r2SCAN meta-GGA gives Ba3 O8 Ta2 (R-3m, no. 166) a volume per atom of 17.5 Å³ per atom.
r2SCAN+rVV10 predicts that Ca1 La2 Te4 (P2/m, no. 10) has a volume per atom of 37.8 Å³ per atom.